Computed values

Crystal	Space group	System	Theory	Result
NbS3-HP	P21/m	-	r2SCAN+rVV10	net magnetic moment 0.00 μB/atom
Sc2InSe	P63/mmc	-	r2SCAN	spread of the superconducting gap over the Fermi surface in r2SCAN, with any correction for spin-orbit coupling 118 %; London penetration depth without defects in r2SCAN, with any correction for spin-orbit coupling 81 nm; coherence length without defects in r2SCAN, with any correction for spin-orbit coupling 237 nm; product of λ and the phonons' mean square energy in r2SCAN, with any correction for spin-orbit coupling 131 meV²; logarithmic mean energy of the phonons that couple in r2SCAN, with any correction for spin-orbit coupling 8.3 meV
silicon monoselenide	Cmc2_1	temperature: 750	r2SCAN+rVV10	lattice thermal conductivity in its best direction at 750 K by the Boltzmann equation in r2SCAN 5.69 W/(m K); mean lattice thermal conductivity with one isotope of each element at 750 K by the Boltzmann equation in r2SCAN 3.65 W/(m K); share of the heat-carrying phonons' scattering that is by four-phonon collisions at 750 K by the Boltzmann equation in r2SCAN 28.9 %; free path beyond which half of the heat is carried at 750 K by the Boltzmann equation in r2SCAN 7.5 nm; lattice thermal conductivity along a at 750 K by the Boltzmann equation in r2SCAN 5.69 W/(m K); lattice thermal conductivity along b at 750 K by the Boltzmann equation in r2SCAN 0.50 W/(m K)
TiW3	Fm-3m	-	r2SCAN	shear modulus 89 GPa; Young's modulus 241 GPa